First-principles data

Within r2SCAN with independent particles and G0W0's gap, at long wavelengths, brookite TiO$_{2}$ (space group Pbca, no. 61) (gap: G0W0, wavelength: 589, thickness: 500) is found to have a n(0) (IPA) of 2.35 and a Δn(ω→0) in the IPA of 0.078. In the lab, it shows a refractive index of 2.58 (brookite, single crystal, at 589 nm, natural mineral) and a size of the birefringence of 0.12 (brookite).